Simulation summary

Within r²SCAN+rVV10, a loss peak (mostly the O-H stretch of OH bonded to Si) in the infrared difference spectrum (after less before, reacting groups only, field normal to the surface, 20 cm-1 line width) of the step O-H* + InMe3 → O-InMe2* + CH4 on SiO2(101) (α-cristobalite, 4.9 single silanols/nm²) (1.6 nm² cell) (remark: such values missed their lab check in r2SCAN+rVV10; the product may have lower forms) is found to have a harmonic frequency of 3773 1/cm.
Within r²SCAN+rVV10, the band of the Si-Cl stretch of Cl bonded to Si (mixed with the Si-Si stretch of Si bonded to three Cl and Si; one mode per cell) at the reacting site after the step Si-H* + SiCl4 → Si-SiCl3* + HCl on Si(100)-(2×1), with one H on each dimer atom (1.2 nm² cell) (remark: the product may have lower forms) is found to have a harmonic frequency of 553 1/cm and a harmonic wavenumber after deuteration (H → D) of 553 1/cm.
Within HSE06 at r²SCAN's lattice, interstitial C in beta-Si3N4 (P63/m) (charge +4, Cs symmetry, local vibrational mode: the highest of 2, mainly a stretch of N-C) is found to have a harmonic vibrational frequency of 1496 1/cm.